r²SCAN+rVV10 predicts that the band of the C-C stretch of CH bonded to two C (mixed with the bend of CH bonded to two C; the 3rd highest in wavenumber of 4 such; one mode per cell) at the reacting site after the step O-H* + SiPh(OMe)3 → O-SiPh(OMe)2* + MeOH on amorphous SiO2 with 4.1 OH/nm² (simulation cell of 1.5 nm²) (remark: one small patch, and a learned potential made the glass; the product may have lower forms) has an average length of the stretching bonds of 1.400 Å, a longitudinal Cartesian force constant between the bonded atoms of 30.6 eV/Å² and a relative contribution of the named vibration to the band of 63 %.